the aqueous cleavage of the Si-Si bond of SiH(SiH3)2-SiH3 (a cluster model of silicon) by water, 4 further explicit waters, in pure water, direct path with no adduct by ωB97M-V/C-PCM//B3LYP-D4 (remark: this method missed its lab check) -> activation free energy at 25 °C (largest rise from the reactants or any earlier minimum) 160.3 kJ/mol, per-bond log10 TST rate (rate in s⁻¹) in water alone at T = 25 °C -15.3
the aqueous cleavage of the Si-N bond of Si(NH2)(OH)2-NH2 (a cluster model of silicon nitride) by OH⁻ with N(CH3)4⁺, 3 further explicit waters, etchant at 1 mol/L, its parts already together, associative path by LC-ωPBE-D3(BJ)/SMD//B3LYP-D4 (remark: this method missed its lab check; ωB97M-V's Si-N barriers are far below those from measured etch rates) -> activation free energy at 25 °C (largest rise from the reactants or any earlier minimum) 58.5 kJ/mol, log₁₀(k_TST/s⁻¹) per bond (25 °C, [preassociated etchant] = 1 M) 2.5
aqueous oxidation of the Si-H bond of Si(OH)-H on an edge of a ten-atom cage cut from silicon and capped with H, as on a (100) face (a cluster model of silicon) by ClO⁻, stepwise oxidation mechanism, 3 additional explicit waters, etchant concentration 1 mol/L by ωB97M-V/SMD//B3LYP-D4 (remark: this method missed its lab check; only the oxidant's O transfer was searched, and its Cl transfer may be much faster) -> activation free energy at 25 °C (largest rise from the reactants or any earlier minimum) 65.4 kJ/mol, log10 of the pseudo-first-order Eyring rate constant per bond in s⁻¹ at 25 °C and 1 mol/L etchant 1.3, log10 of the bimolecular Eyring rate constant per bond (L mol⁻¹ s⁻¹, 25 °C, dilute limit) 1.3
oxidation of the Si–Si bond in the silicon cluster model Si(OH)3-SiH(SiH3)2 by HO2⁻ in aqueous solution, stepwise oxidation mechanism, 3 additional explicit waters, etchant concentration 1 mol/L by ωB97M-V/C-PCM//B3LYP-D4 (remark: this method missed its lab check) -> activation free energy at 25 °C (largest rise from the reactants or any earlier minimum) 34.3 kJ/mol, log10 of the pseudo-first-order Eyring rate constant per bond in s⁻¹ at 25 °C and 1 mol/L etchant 6.8
aqueous OH⁻ cleavage of the B-N bond of the B(NH2)2-NHB(NH2)2 cluster, a model of boron nitride, associative pathway, 3 additional explicit waters, etchant concentration 1 mol/L by PBE0-D3(BJ)/SMD//B3LYP-D4 (remark: this method missed its lab check) -> activation free energy at 25 °C (largest rise from the reactants or any earlier minimum) 99.0 kJ/mol, log10 of the pseudo-first-order Eyring rate constant per bond in s⁻¹ at 25 °C and 1 mol/L etchant -4.6
the aqueous oxidation of the Si-Si bond of Si(OH)3-SiH2SiH3 (a cluster model of silicon) by H2O2, 3 further explicit waters, etchant at 1 mol/L, multistep oxidation by r2SCAN-D4/SMD//B3LYP-D4 (remark: this method missed its lab check) -> activation free energy at 25 °C (largest rise from the reactants or any earlier minimum) 54.7 kJ/mol, log10 of the pseudo-first-order Eyring rate constant per bond in s⁻¹ at 25 °C and 1 mol/L etchant 3.2
oxidation of SiH3-H at the Si-H bond by aqueous H2O2 in the presence of HF, 3 extra explicit H2O, preassociated etchant at 1 mol/L, concerted oxidation by LC-ωPBE-D3(BJ)/SMD//B3LYP-D4 (remark: this method missed its lab check) -> activation free energy at 25 °C (largest rise from the reactants or any earlier minimum) 157.1 kJ/mol, log₁₀(k_TST/s⁻¹) per bond (25 °C, [preassociated etchant] = 1 M) -14.7
the aqueous cleavage of the Zr-O bond of Zr(OH)3-OZr(OH)3 (a cluster model of ZrO2) by water, 6 further explicit waters, in pure water, hydrolysis by r2SCAN-D4/SMD//B3LYP-D4 (remark: this method missed its lab check; the metal has fewer neighbors than in many solids, so may react far more easily than its film; the metal may hold too few waters; ωB97M-V's barriers on metals are below measured ones; forms with a further bridge, which can be much lower, were left out) -> activation free energy at 25 °C (largest rise from the reactants or any earlier minimum) 37.9 kJ/mol, per-bond log10 TST rate (rate in s⁻¹) in water alone at T = 25 °C 6.2
oxidation of the Si–Ge bond in SiGe (modeled as a Si(OH)3-GeH3 cluster) by H2O2 together with F⁻ in aqueous solution, nonconcerted oxidation, 3 additional explicit H₂O, 1 M preformed etchant complex by LC-ωPBE-D3(BJ)/SMD//B3LYP-D4 (remark: this method missed its lab check; ωB97M-V's barriers for Ge and SiGe are far above those from measured etch rates) -> activation free energy at 25 °C (largest rise from the reactants or any earlier minimum) 87.6 kJ/mol, log₁₀(k_TST/s⁻¹) per bond (25 °C, [preassociated etchant] = 1 M) -2.5
aqueous cleavage of the Si-O bond of Si(CH3)2-O in the ring Si(CH3)2O(SiH2O) (a cluster model of a low-k organosilicate) by acid hydrolysis with H3O⁺, 3 additional explicit waters, etchant concentration 1 mol/L, direct mechanism with no adduct formation, alternative to the lowest-energy path located by r2SCAN-D4/SMD//B3LYP-D4 (remark: this method missed its lab check; probably too high, as the hydronium must stay beside the bond) -> activation free energy at 25 °C (largest rise from the reactants or any earlier minimum) 55.4 kJ/mol
aqueous-phase attack of the H2PO4⁻ ion that cleaves the Si–N bond of Si(NH2)2F-N(SiH3)2 (a cluster representing silicon nitride), associative pathway, 3 additional explicit waters, etchant concentration 1 mol/L by r2SCAN-D4/SMD//B3LYP-D4 (remark: this method missed its lab check; probably overstates the barrier, as another protonated group would leave first; ωB97M-V's Si-N barriers are far below those from measured etch rates) -> activation free energy at 25 °C (largest rise from the reactants or any earlier minimum) 42.3 kJ/mol, log10 of the pseudo-first-order Eyring rate constant per bond in s⁻¹ at 25 °C and 1 mol/L etchant 5.4
aqueous Ge–N bond cleavage by HF and H3O⁺ in the GeF3-NH2 cluster model of an oxidized germanium nitride surface, 3 extra explicit H2O, [preassociated etchant] = 1 M, associative alternative to the lowest-energy path found by LC-ωPBE-D3(BJ)/SMD//B3LYP-D4 (remark: this method missed its lab check; rough, as a constrained structure stands in for a saddle) -> activation free energy at 25 °C (largest rise from the reactants or any earlier minimum) 101.9 kJ/mol